DFT results

alpha-quartz silica in No. 154, Au incorporated on the Si sublattice (Au_{Si}), charge +1, spin 1, about C1 symmetry, nucleus: O with 2 Si at 1.60 to 1.63 Å, 4.17 Å from the atom with the most spin by r2SCAN on HSE06 geometries (remark: in a test radical the isotropic part was over 25% off the all-electron value) → isotropic hyperfine parameter a for ¹⁷O -2.17 MHz, uniaxial hyperfine constant b of the oxygen-17 nucleus (A∥ = a + 2b) -4.83 MHz
CrB4 (chromium tetraboride) in No. 58, r2SCAN structure, axes c < a < b by r²SCAN → specific Sharvin conductance, (001) plane 0.0928 ×10¹⁵ S/m², specific Sharvin conductance, (100) plane 0.206 ×10¹⁵ S/m², specific Sharvin conductance, (010) plane 0.170 ×10¹⁵ S/m², specific Sharvin conductance, (110) plane 0.193 ×10¹⁵ S/m², specific Sharvin conductance, (101) plane 0.134 ×10¹⁵ S/m², specific Sharvin conductance, (011) plane 0.118 ×10¹⁵ S/m²
non-crystalline La2O3 layer over a non-crystalline SiO2 underlayer, O atom (bonded to 3 La at 2.29 to 2.63 Å; 2.4 Å into the amorphous La2O3 from the interface) in a stack by HSE06 ΔSCF (remark: atoms' shifts narrowly missed their lab check; one small model of the interface) → O 1s BE shift (reference: mean peak position inside the amorphous La2O3 film) 0.01 eV
one F atom replacing one O atom in amorphous In-Ga oxide (In:Ga atomic ratio 3:1), at an O site originally bonded to In at 2.06 Å, In at 2.07 Å, In at 2.10 Å by HISS (remark: a learned potential made the glass; not checked against measurements; one site in one model) → ΔE for filling V_O with ½F2 (q = 0 → +1, E_F = E_CBM, negative if favorable) -4.87 eV, ΔE for filling V_O with ½F2 (q = +2 → +1, E_F = E_CBM, negative if favorable) -4.79 eV
non-crystalline In–Ga–Zn oxide with [In]:[Ga]:[Zn] = 1:2:1, O atom (bonded to 2 Ga and 1 Zn; 3.06 Å from the defect) at an O vacancy (charge +2; the missing O was bonded to 2 In and 1 Ga; nearest metals In at 2.4 Å, Ga at 2.6 Å, Ga at 2.8 Å, In at 3.0 Å and Ga at 3.2 Å) by r²SCAN (remark: not checked against measurements; a learned potential made the glass; without the cell's charged background, about 0.2 eV higher per unit of positive charge; with the core hole its sign may differ) → O 1s binding energy shift without final-state effects, relative to the O average in the defect-free film 0.51 eV, O 1s BE shift (initial state only, same atom, defective minus pristine) 0.20 eV
non-polar Pbcn phase of HfO2 with 3.12% of the cations replaced by Ca and 1.56% of the O sites vacant for charge compensation, clamped to the polar phase's (001) plane at -2% biaxial strain, in its own lowest orientation, one quasi-random Hf31CaO63 cell by r2SCAN+rVV10 → mean net Bader charge of Ca 1.59 e, mean net Bader charge of Hf 2.73 e, mean net Bader charge of O -1.37 e
InP (indium phosphide) in No. 216, slip by 1/6[11-2] on the (111) plane, in the glide set, with 10×10²⁰ free electrons per cm³ by r²SCAN (remark: not checked against measurements) → unstable stacking energy, atoms relaxed only perpendicular to the fault plane 1082 mJ/m², position of the unstable stacking fault as a fraction of the slip vector (normal relaxation only) 0.5, ideal shear strength (atoms relaxed only normal to the slip plane) 14.61 GPa, generalised stacking fault energy at complete slip, with relaxation restricted to the normal direction 20.5 mJ/m²
monoclinic hafnium oxide in No. 14, interstitial B atom (B_{i}), charge 0, spin 1/2, about C1 symmetry, nucleus: O with 3 Hf at 2.01 to 2.11 Å, 2.63 Å from the atom with the most spin by r2SCAN on HSE06 geometries (remark: this charge is never the stable one; in a test radical the isotropic part was over 25% off the all-electron value) → isotropic hyperfine parameter a for ¹⁷O -14.5 MHz, uniaxial hyperfine constant b of the oxygen-17 nucleus (A∥ = a + 2b) -3.37 MHz
reactant complex of the gas-phase oxidative addition Ir(acac)(CO) + SiH2Cl2 → Ir(SiH2Cl)(acac)Cl(CO), singlet; acac: acetylacetonate by PW6B95-D3(BJ)//ωB97X-D3(BJ) (remark: not checked against measurements) → relative enthalpy at 298 K (vs. separated reactants) -104.9 kJ/mol
β-Si3N4(0001) with 6.0 OH/nm² and 6.0 NH/nm², tetrakis(dimethylamido)molybdenum adsorbed, 1.50 nm² cell, gas at 10 Pa by transition-state theory on rev-vdW-DF2//r2SCAN+rVV10 (remark: not checked against measurements; the slab has a lower form) → log10 of the equilibrium fractional coverage of the molecular (non-dissociated) precursor state at 250 °C, ignoring its reactions -6.7
Langmuir–Hinshelwood step cyclo[C(C(C)(CH3))CHCHC(CH2)CHCH](a) + O(a) → cyclo[C(C(C)(CH3))CHCC(CH2)CHCH](a) + OH(a) over Ru(0001) by harmonic transition-state theory on r2SCAN+rVV10//rev-vdW-DF2 (remark: the same calculation in rev-vdW-DF2 missed its lab check on barriers) → log10 of the forward rate constant in s⁻¹ at 200 °C, per site at unit coverages -5.3, log10 of the forward rate constant in s⁻¹ at 300 °C, per site at unit coverages -2.0, log10 of the forward rate constant in s⁻¹ at 400 °C, per site at unit coverages 0.3, log10 of the backward rate constant in site⁻¹ s⁻¹ at 300 °C and unit coverages 6.3
gas-phase electron-impact dissociative ionization e + GaF(OH)2 → Ga(OH)2⁺ + F + 2e by PBE0-D3(BJ)//ωB97X-D3(BJ) (remark: not checked against measurements) → 0 K thermochemical threshold energy 12.97 eV
SiCl4 adsorbed on Si-terminated NbSi2(10-12) by r2SCAN+rVV10//rev-vdW-DF2 (remark: the same calculation in rev-vdW-DF2 missed its lab check) → adsorbate binding energy (negative = attractive) -0.41 eV, ΔE_f (vs. HCl(g), SiH4(g), H2(g)) -3.74 eV
antiparallel bilayer of GaSe-type AlS on H-MoTe2 in AbA AccA stacking, sites lettered from the bottom, anions in capitals, strained to a common lattice by DFT-LDA (remark: not checked against measurements) → energy relative to AbA BaaB stacking 61.47 meV per unit cell, interlayer gap Δz between the interfacial atomic planes 3.919 Å, Δφ (electrostatic potential in vacuum, above minus below) 1.2 mV
TiN(111), with a full layer of O in the places of the next N, and H on one O in three, MoCl5 adsorbed on a full inhibitor layer of trimethoxy(propyl)silane (bound by Si(nPr)(OMe)3 + H* → SiC5H13O2* + CH4O; 1.8 per nm²), less one molecule per cell,, 1.62 nm² cell by optB88-vdW//r2SCAN+rVV10 (remark: not checked against measurements; the adsorbed precursor is ionized, so this holds only at about one per cell) → energy change on adsorption of the intact molecule (negative if bound) -2.24 eV
2-atom Ni cluster on a single sheet of h-BN, lowest form found, unreacted with the surface by rev-vdW-DF2 (remark: the same calculation in r2SCAN+rVV10 missed its lab check) → energy gain per atom on clustering of isolated adatoms (positive if clustering is favorable) 0.70 eV, energy cost of splitting off one atom as an isolated adatom 1.40 eV, formation energy per atom with respect to bulk metal 3.04 eV
LiNbO3-type lithium tantalate, Si incorporated on the Ta sublattice (Si_{Ta}) by HSE (remark: the host's gap is unsure; not checked against measurements) → (-1/+3) charge transition level above the VBM 1.61 eV, (-1/+3) charge transition level below the CBM 3.87 eV
zinc-blende Si0.5Ge0.5, Si self-interstitial (Si_{i}), an ordered alloy, charge 0, C1 symmetry, local vibrational mode: the 4th highest of 4, mostly of atoms other than the defect's Si, in a phonon gap by r²SCAN → fraction of the mode's kinetic energy on one Si atom 2.50 Å from the defect Si atom 0.35, kinetic energy distribution (KED) fraction for one germanium atom 2.55 Å from the defect's silicon 0.27, mode kinetic energy fraction on the larger contributor of 2 nearby Ge atoms 0.06, fraction of the mode's kinetic energy on a nearby Ge atom (smaller contribution of 2 such atoms) 0.06, fraction of the mode's kinetic energy on one Si atom 2.35 Å from the defect Si atom 0.04, fraction of the mode's kinetic energy localized on the defect's Si atom 0.02
MgO (magnesium oxide), Pt incorporated on the Mg sublattice (Pt_{Mg}) by DD-RSH-CAM → emission bandwidth at 300 K for hole capture by a center of charge 0 0.88 eV
L12 Al3Sc(111) / about 10 Å of melt-quenched TaN / L12 Al3Sc(111) junction, the lowest in energy of 3 small samples, listed from the bottom up, close-packed rows parallel, the two leads twinned by r2SCAN + Landauer transport (remark: this method missed its lab check on sharp joins of pure metals; a learned potential made the glass; the film has reacted with the leads) → areal resistance 6.81 fΩ m², 1 − T̄ (T̄ = mean electron transmission probability) 78.6 %, Landauer conductance per unit cross-sectional area 0.1154 ×10¹⁵ S/m²
C15 TaCr2, r2SCAN structure by LAK + Boltzmann transport with a constant mean free path (remark: the same calculation in r2SCAN missed its lab check) → n_H(295 K) from the magnitude of the mean Hall coefficient 8.03 ×10²² cm⁻³, Hall mobility at 295 K normalized to a 1 nm mean free path 0.732 cm2/V·s
amorphous InGaZnO4 of low density (5.53 g/cm³), O atom (bonded to 1 In, 1 Ga and 1 Zn; 3.23 Å from the defect) at interstitial H (charge +1; as a hydroxyl; nearest metals Ga at 2.3 Å, Ga at 2.3 Å, Zn at 2.5 Å, In at 2.9 Å and In at 3.0 Å) by LAK on r2SCAN geometries (remark: such values missed their lab check; a learned potential made the glass; includes a lasting rearrangement of the glass) → oxygen-17 quadrupolar coupling C_Q 4.66 MHz
Ga2O3 in the amorphous phase, Ga atom (neighbours O at 1.87, 1.88, 1.95 and 2.01 Å; H at 2.12 Å; nearest metal Ga at 2.63 Å; 1.9 Å from the defect) at an O vacancy holding one H (charge 0; as H on metal; the missing O was bonded to 3 Ga; nearest metals Ga at 1.7 Å, Ga at 1.9 Å, Ga at 2.1 Å, Ga at 2.8 Å and Ga at 3.1 Å) by r²SCAN (remark: not checked against measurements; a learned potential made the glass; this method's Ga and In couplings were 30 to 70% too small in two measured radicals; the isotropic part lacks core polarization; this form is never the stable one in HSE06) → Fermi contact term of the ⁶⁹Ga nucleus 1217 MHz, principal ⁶⁹Ga hyperfine coupling constant of smallest magnitude 1181 MHz, principal ⁶⁹Ga hyperfine coupling constant of intermediate magnitude 1185 MHz, largest-magnitude principal value of the ⁶⁹Ga hyperfine tensor 1283 MHz
cristobalite-like germanium diselenide in No. 122, Cr incorporated on the Ge sublattice (Cr_{Ge}) by DD-RSH-CAM (remark: this method missed its lab check on levels) → emission bandwidth at 300 K for hole capture by a center of charge -2 0.37 eV
t-phase ZrO2 (space group P42/nmc) with 6.25 cation% Ba and 6.25 cation% W, stress-free, one quasi-random Zr28Ba2W2O64 cell by r2SCAN+rVV10 (remark: not checked against measurements; the tetragonal cell is distorted, and is tetragonal only on average) → average high-frequency dielectric constant ε_∞ 5.08
an O vacancy with added 2 F near the interface of amorphous HfO2 on amorphous In2O3, 2.4 Å into the amorphous In2O3 from interface 1 by HSE (remark: one site in one model; a lower structure may be missing; not checked against measurements) → E_b relative to 2 free F atoms (positive if bound), E_F at the VBM of a-In2O3 3.92 eV, total energy gain from adding 2 free F atoms, with the Fermi level in the middle of the gap of amorphous In2O3 5.96 eV, energy released on binding 2 free F atoms, for E_F = E_CBM of amorphous In2O3 8.00 eV
SiO2 on the Si3N4 substrate, N atom (bonded to 2 Si at 1.62 Å with an angle of 128°; 3.5 Å from the defect's centre; 3.7 Å into the amorphous Si3N4 from the interface) at an N vacancy (charge -1; 5.8 Å into the amorphous Si3N4 from the interface) in a stack by r2SCAN ΔSCF on HSE06 geometries (remark: atoms' shifts narrowly missed their lab check; one small model of the interface) → change in the same atom's N 1s binding energy on introducing the defect -2.71 eV
CH2C(O)N/Cu(111) by rev-vdW-DF2 (remark: this method missed its lab check) → formation energy ΔE_f with respect to gaseous CH4, NH3, H2O and H2 4.21 eV
amorphous In-Ga-O with In:Ga = 1:2, H atom (of a hydroxyl; nearest O at 0.995 and 1.59 Å; its O has Ga at 1.89 Å (which has 5 O), In at 2.22 Å (6 O)) at interstitial H (charge +1; as a hydroxyl; nearest metals Ga at 2.4 Å, Ga at 2.5 Å, In at 2.6 Å, In at 2.9 Å and In at 3.1 Å) by LAK on r2SCAN geometries (remark: such values missed their lab check, which had only other elements; a learned potential made the glass) → ²H C_Q 0.195 MHz, η_Q 0.10
gaseous W(O)Me2, name: dimethyloxotungsten by ωB97X-D3(BJ) (remark: a ground state's spin is unsure) → Hirshfeld charge of the tungsten atom 0.65 e, Hirshfeld charge of the oxygen atom -0.34 e, charge per CH3 ligand (Hirshfeld) -0.15 e, net Hirshfeld spin population at the W site 1.90, net Hirshfeld spin population at the O site -0.03, unpaired spin population on each methyl ligand from Hirshfeld analysis 0.07
clean W(110), tetrakis(ethylmethylamido)hafnium adsorbed on a full inhibitor layer of 3-hexyne (bound by hexyne → C6H9* + ½ H2; 3.4 per nm²), less one molecule per cell,, 1.48 nm² cell by rev-vdW-DF2//r2SCAN+rVV10 (remark: not checked against measurements) → energy change on adsorption of the intact molecule (negative if bound) -0.85 eV
InAs (indium arsenide), interstitial Fe atom (Fe_{i}), in the growth that favours it most, with chemical potentials relative to the elements of 0 eV for Fe by r2SCAN+rVV10 with HSE06 band edges (remark: a lower state may be missing; not checked against measurements) → formation energy (charge +3, Fermi level at VBM) 1.49 eV, formation energy (charge +2, Fermi level at VBM) 1.12 eV, formation energy (charge +1, Fermi level at VBM) 1.53 eV, formation energy ΔE_f with the Fermi level at the center of the bandgap 1.54 eV